O3W (space group P2_1/c), phosphorus at an interstitial site by r2SCAN with HSE06 band edges (remark: a lower state may be missing; a further charge may be stable) → lowest stable charge state 2 e
a-In–Ga–Zn–O with cation ratio In:Ga:Zn = 1:3:6, Zn atom (bonded to 5 O at 1.93 to 2.43 Å), quenched, defect-free, sample ID 3 by r2SCAN meta-GGA (remark: such values missed their lab check; a learned potential made the glass) → zinc-67 quadrupolar coupling C_Q -23.7 MHz, η (EFG) 0.56
amorphous gallium zinc oxide with an atomic Ga:Zn ratio of 1:2, O atom (bonded to 1 Ga and 2 Zn at 1.81 to 1.92 Å), quenched, defect-free, sample ID 2 by LAK on r2SCAN geometries (remark: such values missed their lab check; a learned potential made the glass) → NQCC C_Q for ¹⁷O 4.80 MHz
SiCl4 adsorbed on bare Ag(111), coverage 0.87 per nm², intact by vdW-DF2 (remark: the same calculation in r2SCAN+rVV10 missed its lab check; at best metastable, as a reacted form is lower in r2SCAN+rVV10) → ΔE_ads (negative means binding) -0.35 eV
O3-NiO2 by RPBE//rev-vdW-DF2 (remark: not checked against measurements) → formation free energy at 200 °C including harmonic vibrational contributions, with solid Ni and O2 gas at 1 bar as reference states -0.217 eV atom⁻¹, formation free energy at 300 °C including harmonic vibrational contributions, with solid Ni and O2 gas at 1 bar as reference states -0.151 eV atom⁻¹, formation free energy at 400 °C including harmonic vibrational contributions, with solid Ni and O2 gas at 1 bar as reference states -0.086 eV atom⁻¹
GaInO4Zn (space group P2/m), tungsten-nitrogen pair (W(In)–N(O)), Ga and Zn ordered in rows, charge +2, Cs symmetry, local vibrational mode: the only one, mainly a stretch of W-N by r2SCAN meta-GGA (remark: its lab check passed, but had no case like this) → Δω_harm (¹⁴N → ¹⁵N at the defect N) -26.7 cm^-1
rutile GeO2, vacancy-nitrogen pair (Va(O)–N(O)), charge -1, atom: O with 3 Ge at 1.83 to 1.91 Å, 2.5 Å from the defect by HSE06 ΔSCF on r2SCAN geometries (remark: such values missed their lab check) → binding-energy shift of the O 1s photoemission peak from its position in the defect-free material -0.93 eV
AlN, hydrogen-vacancy pair (H(i)–Va(N)), charge -1, spin 1/2, about C1 symmetry, nucleus: N with 4 Al at 1.85 to 1.94 Å, 4.85 Å from the atom with the most spin by HSE06 hybrid DFT → isotropic hyperfine parameter A_iso of ¹⁴N 16.1 MHz, dipolar hyperfine coupling T of ¹⁴N (A∥ = A_iso + 2T) 1.49 MHz, CQ(¹⁴N) -0.31 MHz, quadrupole asymmetry parameter 0.31, spin-up minus spin-down electron count in the atom's Voronoi cell 0.037 electrons, s-projected spin magnetization within the atom's PAW sphere 0.005 electrons
gas-phase dissociative ionization e⁻ + SeMe(NCO) → Se(NCO) + CH3⁺ + 2 e⁻ by r2SCAN-D4//ωB97X-D3(BJ) (remark: not checked against measurements) → thermodynamic energy threshold E_thr at 0 K 12.56 eV
aqueous half-reaction [Fe(C6H5N3)(H2O)5]³⁺ + e⁻ ⇌ [Fe(C6H5N3)(H2O)5]²⁺, ligand, in any protonation state: benzotriazole by PBE0-D3(BJ)/SMD//B3LYP-D4 with no outer waters and a literature proton hydration energy (remark: the same calculation in ωB97M-V/SMD missed its lab check; the method's mean absolute error on like measurements is 0.38 V) → standard reduction potential vs. SHE 1.63 V
amorphous In-Ga-Zn oxide (In:Ga:Zn = 2:1:2), 11 non-hydroxyl O atoms (those within 4 Å of the defect) at interstitial H (charge -1; as a hydroxyl; nearest metals Zn at 2.4 Å, Ga at 2.5 Å, Ga at 2.6 Å, In at 2.8 Å and Ga at 2.8 Å) by r2SCAN meta-GGA (remark: not checked against measurements; a learned potential made the glass; the structure isn't a minimum in HSE06; it may ionize in a larger cell; metals trap two of the electrons, and in HSE06 such forms are almost never as stable as charge +1; includes a lasting rearrangement of the glass; without the cell's charged background, about 0.2 eV higher per unit of positive charge) → site-averaged initial-state O 1s CLBE shift relative to the same sites without the defect 0.03 eV
fluorinated α-Al2O3(0001), with 15.3 F per nm², reaction AlI3* → Al vacancy + AlI3(g) at a top Al atom (originally bonded to 3 O and 3 F), 1.37 nm² cell by ωB97M-V//r2SCAN+rVV10 (remark: not checked against measurements) → desorption energy (E_des) of the etch product 1.04 eV
AlAs, iron atom occupying an aluminum lattice site by HSE06 hybrid DFT (remark: a further charge may be stable; this method missed its lab check) → highest stable defect charge state 0.00 e, lowest stable charge state -1 e
interstitial H near the interface of Si3N4 on the polar faces of Al0.25Ga0.75N, 3.6 Å into the Al0.25Ga0.75N from interface 1, the metal face, (0001), of Al0.25Ga0.75N against Si3N4, bonded to 1 N at charge +1, bonded to 1 Al + 2 Ga at charge -1 by r2SCAN meta-GGA (remark: one site in one model; shallow levels aren't counted; its depth differs with its charge) → equilibrium trap charge state with the Fermi level at Ev of Al0.25Ga0.75N 1 e, stable defect charge state at EF = EC of Al0.25Ga0.75N -1 e
beta-Si3N4 (space group P63/m), interstitial C, charge -1, spin 1/2, about Cs symmetry, nucleus: N with 3 Si at 1.73 to 1.74 Å, 3.47 Å from the atom with the most spin, mean of 2 alike by PBEsol on HSE06 geometries → isotropic hyperfine parameter A_iso of ¹⁴N 3.11 MHz, dipolar hyperfine coupling T of ¹⁴N (A∥ = A_iso + 2T) 0.39 MHz, CQ(¹⁴N) -2.13 MHz, spin-up minus spin-down electron count in the atom's Voronoi cell 0.008 electrons
fluorinated bixbyite In2O3(111), with 3.4 F per nm², reaction In* + F* + Sn(acac)2(g) → In(acac)* + SnF(acac)(g) at a top In atom (originally bonded to 3 O and 3 F), 1.78 nm² cell by ωB97M-V//r2SCAN+rVV10 (remark: not checked against measurements; a state may be metastable) → ΔE_uptake of the ligand -0.57 eV
reaction InFBr2(g) → InFBr(g) + Br(g) by r2SCAN-D4//ωB97X-D3(BJ) (remark: not checked against measurements) → bond dissociation energy at 0 K 3.11 eV
clean monoclinic HfO2(001), ordered monolayer of the alcohol C18H38O (R-OH → RO* + H*, R = octadecyl, H* on a surface anion), surface density 2.53 molecules per nm², 2 in each cell by rev-vdW-DF2 → count of tail torsion angles in the gauche state 0 per cell, mean number of surface anchoring bonds 2 per molecule, mean bond length between adsorbate O and surface Hf 2.15 Å
α-quartz O2Si (space group P3_221), tin-carbon pair (Sn(Si)–C(O)), charge -1, spin 1/2, about C1 symmetry, nucleus: C with 1 Si at 1.78 Å and 1 Sn at 2.02 Å, part of the defect and with the most spin by r2SCAN on HSE06 geometries → spin-up minus spin-down electron count in the atom's Voronoi cell 0.827 electrons
process RuOI2(g) + e⁻ → RuOI(g) + I⁺(g) + 2e⁻ by PBE0-D3(BJ)//ωB97X-D3(BJ) (remark: not checked against measurements; includes a large, rough spin-orbit shift; a ground state's spin is unsure) → thermodynamic energy threshold E_thr at 0 K 12.78 eV
interstitial H at the coincidence interface of Al-terminated θ-CuAl2(001) with O-terminated α-quartz SiO2(0001), solute coverage 1 atom per 1.08 nm², 3:5 coincidence cell, 15° rotation, SiO2 strained 3.5% and -0.4% by r2SCAN meta-GGA (remark: not checked against measurements; an idealized interface, with no sites tried inside the SiO2; the partner has distorted; the conductor would break within itself first; the fracture surfaces are metastable; the bare oxygen-rich face may have a lower form) → interstitial-solute segregation energy to the CuAl2 fracture surface from bulk CuAl2 (negative for favorable segregation) -0.51 eV
the aqueous cleavage of the Zn-O bond of Zn(OH)(H2O)2-OZn(OH)(H2O)2 (a cluster model of an oxide of In, Ga, Zn or Sn, such as IGZO or ITO) by H2SO4, 3 further explicit waters, etchant at 1 mol/L, its parts already together, a path on which the metal first binds the new group by ωB97M-V/C-PCM//B3LYP-D4 (remark: this method missed its lab check; the metal has fewer neighbors than in many solids, so may react far more easily than its film; the metal may hold too few waters; ωB97M-V's barriers on metals are below measured ones; forms with a further bridge, which can be much lower, were left out) → maximum Gibbs energy rise from the reactants or any minimum to a later transition state at 25 °C 36.1 kJ mol⁻¹, log10(k_Eyring/s⁻¹) per bond at 25 °C with 1 mol/L pre-associated etchant 6.5
adsorbate-free Ru(0001), F atom (bonded to 3 Ru of the surface) of the adsorbed product of the step WF6 → WF5* + F*, at a coverage of 0.99/nm² by PBEsol ΔSCF on r2SCAN+rVV10 geometries (remark: its lab check passed, but had no case like this; the product may have lower forms) → F 1s core-electron binding energy (CEBE) from EF on a scale anchored to one measured line 683.27 eV
Hf substituting for one Rh atom at a depth of 2.2 Å in Rh(111) by rev-vdW-DF2 → signed vertical distance of Hf above the clean slab's top atoms -2.06 Å, Hf displacement from the ideal lattice site 0.09 Å, r(Hf–nearest Rh) 2.67 Å, Hf Bader charge 1.60 e, maximal displacement magnitude among host atoms 0.10 Å
surface reaction MoO(NH)Cl2(ads) → MoO(HCl)NCl(ads) on Mo/N-terminated β-Mo2N(001) by RPBE//rev-vdW-DF2 (remark: the top lies below the separated reactants or products) → activation energy from the adsorbed reactant 1.95 eV
bare ZrN (100) substrate by r2SCAN ΔSCF on r2SCAN+rVV10 geometries (remark: its lab check passed, but had no case like this; its calibration, in a metal, may not carry over) → zirconium 3d5/2 photoemission binding energy Eb of the bulk interior line, on a Fermi-referenced scale anchored to one measured line 179.74 eV
Al3Ni2 (space group P-3m1), carbon trapped by the nickel vacancy, C adjacent to 4 Al by r2SCAN meta-GGA → Bader charge on C -2.64 e, Bader atomic volume of carbon 19.7 Å3
reaction AlH(Cp)* → AlH* + (Cp)* on Al/Ni-terminated NiAl(110) by r2SCAN+rVV10//rev-vdW-DF2 (remark: the same calculation in rev-vdW-DF2 missed its lab check; the barrier may be too low, as DFT didn't follow the whole path) → activation energy from the adsorbed reactant 1.46 eV
Ti-substituted Hf0.5Zr0.5O2 (monoclinic, P21/c) with a Ti cation fraction of 18.8%, stress-free, Hf13Zr13Ti6O64 SQS supercell, one configuration by r2SCAN+rVV10 → effective number of nearest neighbors of O 3.3, average bond length of O 2.102 Å
polar orthorhombic (space group No. 29) HfO2 with Si on 6.25% of cation sites and uncompensated V_O on 1.56% of the O sublattice, unstressed, one Hf30Si2O63 special quasi-random structure, single-domain, long axis labelled 1, positive 3 along the polarization relative to the fluorite parent phase by r2SCAN+rVV10 (remark: not checked against measurements) → piezoelectric modulus d33 -3.1 pm/V, piezoelectric modulus d31 -4.5 pm/V, piezoelectric modulus d32 -0.6 pm/V, piezoelectric modulus d15 -6.5 pm/V, piezoelectric modulus d24 9.4 pm/V, effective d33,f of a film clamped by its substrate, along c -4.47 pm/V
the reaction Ir(C2H4)2(Cp)* → Ir(C2H4)(Cp)* + C2H4* on Ir(211) by RPBE//rev-vdW-DF2 (remark: it probably has a faster way to split; the top lies below the separated reactants or products) → activation energy from the adsorbed reactant -0.17 eV, Ea,app (from the gas-phase reactant) -1.07 eV
pyridine adsorbed on bare GaAs(110), not dissociated, surface concentration 0.74E14 cm-2 by r2SCAN+rVV10 → surface distortion energy 0.20 eV, adsorbate strain energy (distortion/interaction analysis) 0.02 eV, adsorbate-surface interaction energy relative to the deformed fragments -1.61 eV, nonlocal vdW term of the adsorption energy -0.32 eV